a 2-atom Ru cluster on hydroxylated α-Al2O3(0001), with 15.3 bridging OH per nm², lowest form found, unreacted with the surface by r²SCAN+rVV10 (remark: this method missed its lab check) -> formation energy per atom relative to the bulk metal 4.37 eV, energy released per atom on forming the adsorbed cluster from free gas-phase atoms (positive if exothermic) 2.31 eV
stack of two antiparallel PtSe2 monolayers slipping from the AbC AcB to the AbC BaC stacking sequence, biaxial strain ε = -2%, site order: bottom to top, uppercase = anion by HSE06-D3(BJ) on r²SCAN+rVV10 geometries (remark: not checked against measurements) -> change in electrostatic potential difference across the slab (vacuum above minus vacuum below) -151.5 mV, half the magnitude of the change in 2D out-of-plane polarization on switching 0.671 pC/m
the gas-phase reaction CF3I → CF2I + F by ωB97M(2)//PBE0-D3(BJ) -> bond strength as the dissociation enthalpy at T = 298 K 498.7 kJ/mol
hydroxylated (-111) face of monoclinic-phase HfO2 bearing 2.3 terminal and 2.3 bridging OH groups per square nanometer, N atom (in C2H6HfN; bonded to 2 C and Hf) of the adsorbed product of the step O-H* + (O)2Hf(NMe2)2* → (O)3Hf(NMe2)* + HNMe2 (earlier: Hf(NMe2)4 binds at O-H and loses NMe2 as HNMe2, then the grafted group loses NMe2 as HNMe2 to another O-H), adsorption density 0.76 nm⁻² by PBEsol ΔSCF on r²SCAN+rVV10 geometries (remark: its lab check passed, but had no case like this; the product may have lower forms) -> N 1s BE (vs. E_vac of the adsorbate-free surface, one-point calibration to experiment) 402.62 eV
otherwise H-covered 4H-SiC(000-1), reaction CH3* → CH3(g) (desorption of a radical) at a surface C atom, a neighbouring C bears H, 0.98 nm² cell by rev-vdW-DF2//r²SCAN+rVV10 (remark: not checked against measurements) -> desorption energy 3.85 eV
clean GaN(10-10) surface, C atom (in CH3In; bonded to 3 H and In) of reacted InMe3 (split into CH3In (on Ga and N), CH3 (on N) and CH3 (on Ga)), adsorption density 1.01 nm⁻² by r²SCAN on r²SCAN+rVV10 geometries (remark: other products may be lower) -> net Bader charge of the carbon atom in the ground state -0.38 e, Bader atomic charge q(C) in the core-hole final state, hole charge counted -1.22 e, adsorbate Bader electron gain in the core-hole state (overstates charge transfer) 0.39
gaseous PI3, name: phosphorus triiodide by ωB97M-V//ωB97X-D3(BJ) (remark: not checked against measurements) -> adiabatic IP 8.73 eV, vertical EA 1.05 eV, adiabatic EA 1.96 eV, first VDE of the corresponding monoanion 3.07 eV
SiO2 on Si(001) (model 2), Si dangling bond (backed by three Si, a centre of the Pb family) near the interface, 1.2 Å into the Si from interface 2, total charge 0, reaction: Si-H + HF → Si-F + H2 by r²SCAN+rVV10 + transition-state theory with a kT/h prefactor (remark: one path at one site in one model; not checked against measurements) -> base-10 logarithm of the zero-point-corrected forward rate in s⁻¹ at 125 °C -5.5, base-10 logarithm of the zero-point-corrected forward rate in s⁻¹ at 400 °C 2.2
bare Mo(110) slab, reaction NMe3 → C3H8N* + H* (by C-H scission; NMe3 = trimethylamine), simulation cell cross-section 1.12 nm² by r²SCAN+rVV10 (remark: this method missed its lab check on barriers) -> activation barrier relative to the adsorbed state 0.62 eV, transition-state energy referenced to the reactants at infinite separation -0.73 eV
α-quartz SiO2, substitutional zinc impurity at the silicon site, spin-polarized, total moment 1 μB at charge state -1 and 0 μB at charge state -2 by HSE -> ε(−/2−) − E_v 3.22 eV, E_c − ε(−/2−) 4.60 eV
bare W(110) slab, HfCl4 adsorbed on a full inhibitor layer of CF3COOH (bound by CF3COOH → C2OF3* + O* + ½ H2; 3.4 per nm²), less one molecule per cell,, simulation cell cross-section 1.48 nm² by r²SCAN+rVV10 (remark: not checked against measurements) -> molecular E_ads, negative for exothermic adsorption -1.57 eV
neutral H atom interacting with a neutral O atom in vacuum, lowest-energy electronic solution found, classical scattering integral over the repulsive part of the pair potential, energy as E_CM by scalar-relativistic Hartree-Fock (remark: not checked against measurements) -> diffusion cross section at 100 eV 0.379 Å², diffusion cross section at 300 eV 0.152 Å², diffusion cross section at 1000 eV 0.0383 Å²
otherwise H-covered Si(001)-2×1, band of the symmetric stretch of H bonded to B and Si (mixed with the antisymmetric stretch of H bonded to B and Si; one mode per cell) at the reacting site after the step B2H6(g) → BH3* + BH3(g) (at the two atoms of one dimer (bare Si and bare Ge)), 2.4 nm² cell by r²SCAN+rVV10 (remark: not checked against measurements; this method's intensities are noisy on Si and Ge, and weak ones by twofold or more; the product may have lower forms) -> absolute IR intensity A per cell (E-field perpendicular to the surface) 9.8 km/mol
NH3* → NH2* + H* on Ir(111) precovered with 5.8 NH/nm², cell cross-section 1.03 nm^2 by optB88-vdW//rev-vdW-DF2 (remark: not checked against measurements) -> reaction energy at infinite separation of the adsorbed species 0.36 eV
Al substituting for Hf paired with an O vacancy at the 180° domain wall on (010) in polar orthorhombic (Pca2₁) Hf0.5Zr0.5O2, DW with tetragonal motif retained and polar layers lined up, [001] layered cation order, net defect charge +1 e, frac. coords (0, 0, 0) and (0.25, -0.25, 0.25) in the nonpolar parent, O site (CN 3), 53 Å² of DW per defect by HSE06 on r²SCAN+rVV10 geometries (remark: not checked against measurements; the defect partly reverses its neighbours; uncorrected for its images' field, which can attract the wall) -> magnitude of the defect energy difference between the two domains 0.571 eV
CuAu-type InGaAs2, interstitial hydrogen neighboring an indium vacancy, ordered alloy, lowest-energy configuration for each charge state by r²SCAN (remark: not checked against measurements) -> Ω_rel at q = 0 -19.1 Å3, rate of change of formation energy with (001) in-plane biaxial tensile strain at charge 0 180 meV/%, formation energy change per unit tensile strain under uniaxial stress along [100] (tetragonal axes), lowest value over orientations, q = 0 22 meV/%, upper limit over orientations of the formation energy vs. tensile strain slope, [100] uniaxial stress in the tetragonal setting, charge 0 155 meV/%
antipolar orthorhombic (Pbca) ZrO2 with Gd on 6.25% of the cation sites and Ta on 6.25% of the cation sites, stress-free, one quasi-random Zr28Gd2Ta2O64 cell by GGA-PBEsol (remark: not checked against measurements) -> shortest cell edge in the pseudocubic setting 5.037 Å, b_pc (a_pc ≤ b_pc ≤ c_pc) 5.085 Å, longest pseudocubic lattice constant 5.254 Å
cubic diamond (C), interstitial fluorine, defect charge +1, carrier-phonon scattering not included by HSE06 (partly with r²SCAN force constants) + T-matrix and Boltzmann transport (remark: the same calculation in r2SCAN missed its lab check on dopants that give free carriers; from a small supercell, whose images affect the defect strongly; rough, as an atom is too loosely held to be harmonic) -> lattice contribution to the thermal conductivity at 300 K with 1 × 10¹⁷ defects per cm³ 2610 W/(m·K), lattice component of the thermal conductivity at 300 K with 1 × 10¹⁸ defects per cm³ 2540 W/(m·K), phononic thermal conductivity at 300 K with 1 × 10¹⁹ defects per cubic centimetre 2070 W/(m·K), lattice thermal conductivity at 300 K for a defect concentration of 1 × 10²⁰ cm⁻³ 1050 W/(m·K), lattice thermal conductivity at 300 K for a defect concentration of 1 × 10²¹ cm⁻³ 378 W/(m·K)
a-Al2O3/a-In3GaZn2O8 stack, added F atom (bonded to 1 In at 2.11 Å; 2.6 Å into the amorphous In3GaZn2O8 from the interface) at an O vacancy with added F (charge +1; 2.6 Å into the amorphous In3GaZn2O8 from the interface) in a stack by PBEsol ΔSCF on HSE06 geometries (remark: atoms' shifts narrowly missed their lab check; one small model of the interface) -> F 1s core-level binding energy referenced to the a-In3GaZn2O8 VBM (calibrated against one experimental line) 684.14 eV
gaseous (CH3)3CNHC(CH2)NC(CH3)3 by ωB97M-V//ωB97X-D3(BJ) (remark: not checked against measurements) -> adiabatic ionization energy (rearranged cation) 5.74 eV
interstitial H near the interface of nitrided SiO2 on 4H-SiC(11-20), 1.5 Å into the amorphous SiO2 from interface 2, bonded to 1 N at charge +1, bonded to 1 Si at charge -1, Fermi level at the VBM of 4H-SiC, against H2 molecules by r²SCAN (remark: one site in one model; its depth differs with its charge; not checked against measurements) -> E_f (q = +1) -0.98 eV
Cu (No. 225), interstitial-interstitial H–O complex, 108-site supercell, pair separation 3.60 Å, 1 common host neighbor, H coordinated by 6 Cu and O by 6 Cu by PBEsol on rescaled r²SCAN geometries (remark: not checked against measurements) -> E_b (positive if bound) -0.062 eV
amorphous multicomponent oxide with In, Ga and Zn cations in a mole ratio of 4:2:3, Zn atom (bonded to 4 O; 3.08 Å from the defect) at interstitial H (charge -1; as H on metal; nearest metals Zn at 1.8 Å, In at 1.9 Å, Zn at 3.0 Å, Zn at 3.1 Å and In at 3.2 Å) by HSE06 on r²SCAN geometries (remark: such values missed their lab check; a learned potential made the glass; usually not the lowest form at this charge) -> ⁶⁷Zn quadrupolar coupling constant C_Q -13.9 MHz
hexagonal La2O3, substitutional titanium impurity at the lanthanum site, most stable geometry for each charge state by DD-r²SCAN (remark: not checked against measurements) -> relaxation volume in charge state +1 with the Fermi level at the valence band maximum -1.2 Å3, charge-state +1 relaxation volume, Fermi level pinned to the conduction band edge -0.7 Å3, formation energy shift per percent of tensile biaxial (001) strain, q = +1, at E_F = E_V 193 meV/%, first derivative of the defect formation energy with respect to tensile strain, [100] uniaxial stress, q = +1, Fermi level pinned at the top of the valence band 37 meV/%
vacuum-separated Hf0.5Zr0.5O2 (100) slab containing 6 cation planes and constructed from the non-centrosymmetric orthorhombic structure (space group Pca2_1), polar axis c, Hf and Zr in alternate planes, 1×2 cell, bare, doped with 1 Sr for Hf and 1 O vacancy per 51 Å² cell, dopants in the outermost cation layer at the face with the lower vacuum level before doping by r²SCAN+rVV10 (remark: this method missed its lab check) -> segregation energy from the film's middle (negative if favorable) -2.062 eV per Sr
AlN, interstitial hydrogen neighboring a substitutional titanium impurity at the aluminum site, most stable geometry for each charge state by r²SCAN (remark: not checked against measurements) -> ε(0/−) − E_v 3.80 eV, shift per unit pressure of the (0/-1) defect level measured from the valence band edge, E_T − E_V 17 meV/GPa, pressure coefficient of the depth of the (0/-1) charge transition level below the conduction band edge 25 meV/GPa
Sc in place of Ti at the 180° domain wall on (100) in tetragonal PbTiO3, with a and b clamped to SrTiO3, charge -1, defect at (0.5, 0.5, 0.5) of the non-polar parent's cell, one defect per 65 Å² of wall by LDA on r²SCAN+rVV10 geometries (remark: not checked against measurements; uncorrected for its images' field, which can attract the wall) -> binding energy between defect and domain wall, E_b > 0 for attraction 0.111 eV, magnitude of the defect energy difference between the two domains 0.001 eV
third intermediate in the aqueous cleavage of the Si-Si bond of SiHF2-SiH3 (a cluster model of silicon) by HF2⁻, 3 further explicit waters, etchant at 1 mol/L, associative path; at this point: with the bond broken and a new group on the center by B3LYP-D4/C-PCM -> Si–Si distance to the leaving group 5.139 Å
the gas-phase reaction GaH2(iBu) → GaH + isobutane by PBE0-D3(BJ) (remark: not checked against measurements) -> reaction enthalpy at 298 K 48.8 kJ/mol, ΔrS(298 K, 1 bar) 129 J/(mol K)
cleavage of bromine from surface-bound MoOBr2, with MoOBr and Br both staying adsorbed, on tetragonal MoSi2(112) terminated by silicon by RPBE//rev-vdW-DF2 (remark: this method puts whole depositions too far uphill) -> reaction energy at infinite separation of the adsorbed species -0.92 eV
zinc-blende InP (F-43m), B on P's site, with the pure elements as reservoirs by rev-vdW-DF2 with HSE06 band edges (remark: not checked against measurements) -> defect formation energy E^f for a mid-gap Fermi level 2.91 eV, favoured charge state with the Fermi energy at the middle of the band gap -2 e
bare Si(001)-2×1 surface with one As atom buried just below the reaction site, reaction PH3(g) → PH2* + H* (dissociative adsorption) at the two atoms of one dimer (bare Si and bare Si), periodic surface cell, 2.36 nm² by rev-vdW-DF2//r²SCAN+rVV10 (remark: r2SCAN+rVV10 missed its lab check on barriers) -> E_a from the adsorbed state 0.77 eV, apparent barrier referenced to separated reactants -0.33 eV, reverse activation barrier E_a(rev) 1.63 eV